| Crystal | Case | Functional | Remark | Dopant or impurity segregation energy, bulk Mo substitutional site as zero (negative if trapped) [eV] |
|---|---|---|---|---|
| W at the Σ19 symmetric tilt grain boundary of bcc Mo with boundary plane (116) and tilt axis [1-10] | segregation site: most compressed Mo, boundary area per solute atom = 0.61 nm² | r2SCAN meta-GGA | this method missed its lab check | 0.11 |